DFT results

Crystal & Space group & System & Theory & Remark & Principal ²⁹Si hyperfine value (smallest in size) [MHz] & Principal ²⁹Si hyperfine value (middle in size) [MHz] & Principal ²⁹Si hyperfine value (largest in size) [MHz] \\
\hline
4H-silicon carbide & P6_3mc, hexagonal & Mg replacing Si paired with Mg replacing Si (Mg_Si–Mg_Si), 4H polytype, charge 0, spin 2, on the hexagonal site of Si and the quasi-cubic site of Si, about C1 symmetry, nucleus: Si with 4 C at 1.82 to 1.89 Å, 1.82 Å from the atom with the most spin & HSE06 & a state with opposed spins is lower; the ground state is unsure; the isotropic part lacks core polarization & 8.27 & 9.71 & 9.95 \\